crystal	symmetry	functional	perceptual lightness L*	CIELAB a*	yellowness (b*)	chroma C*
LaPtCuGa5	Imm2	r²SCAN	83	0.00	1	1
Sn$_{3}$Pt$_{4}$ScBa$_{2}$	P$\bar{4}$m2	r²SCAN	72	4	-1	4
In$_{9}$Pd$_{2}$Mg$_{3}$	Immm	r²SCAN	88	0.00	-1	1
Bi$_{4}$ZrScCa$_{2}$	P2/m	r2SCAN+rVV10	65	4	0.00	4
Al$_{16}$Zn$_{13}$	I$\bar{4}$3m	r²SCAN	96	0.00	0.00	0.00
ZnPt$_{6}$Co	P4/mmm	r²SCAN	86	1	4	4
LaIrBN	P4/nmm	r²SCAN	68	-2	0.00	2
Bi$_{2}$InHf	R$\bar{3}$m	r2SCAN+rVV10	84	0.00	1	1
Rh$_{2}$MgSr$_{2}$	Immm	r²SCAN	74	2	2	3
In$_{2}$Pd$_{3}$Mg	P$\bar{3}$m1	r²SCAN	77	19	25	32
Bi$_{2}$PtBa	Cmcm	r2SCAN+rVV10	73	1	2	2
SrCaAgGe	F-43m	r²SCAN	77	5	-2	5